r²SCAN+rVV10 run on C16H24Cl2N2O4 [P-1] finished: elastic constant (C11) = 24.4 GPa, elastic constant (C12) = 14.1 GPa, elastic constant (C13) = 13.8 GPa, elastic constant (C22) = 31.0 GPa, elastic constant (C23) = 14.7 GPa, elastic constant (C33) = 32.9 GPa
DFT (r2SCAN) run on Ca2Rh2InSn3 [Cm, no. 8] finished: elastic constant (C44) = 65.9 GPa, elastic constant (C55) = 42.4 GPa, elastic constant (C66) = 32.7 GPa, elastic constant (C15) = 0.7 GPa, elastic constant (C25) = 1.3 GPa, elastic constant (C35) = 0.1 GPa